At the r2SCAN level, Ta5Al3C (P63/mcm) shows a T_c (μ* = 0.10) of 0.41 K and a T_c (μ* = 0.16) of 0.00 K. At the r2SCAN level, ThIrSi3 (I4mm) shows a T_c (μ* = 0.10) of 2.7 K and a T_c (μ* = 0.16) of 0.90 K. At the PBEsol + spin-orbit coupling level, PtAg7 (Fm-3m, no. 225) shows a T_c (μ* = 0.10) of 0.00 K and a T_c (μ* = 0.16) of 0.00 K. At the r2SCAN level, Ba5Al5Sn (P-6m2, no. 187) shows a T_c (μ* = 0.10) of 0.00 K and a T_c (μ* = 0.16) of 0.00 K.